| Formula | System | Theory | Remark | Solute segregation energy to the free Cu fracture surface relative to a substitutional site in bulk Cu (negative if bound) [eV] |
|---|---|---|---|---|
| interfacial Ga in the Cu(111)/Si3N4(0001) coincidence interface (beta polymorph of Si3N4) | one impurity atom per 0.50 nm², near-coincidence match of 9:1 surface cells, in-plane rotation 0°, misfit accommodated by straining Si3N4 -0.3% and -0.3% | r2SCAN | not checked against measurements; an idealized interface, with no sites tried inside the Si3N4; the fracture surfaces are metastable; may not be fully relaxed; the conductor would break within itself first | -0.54 |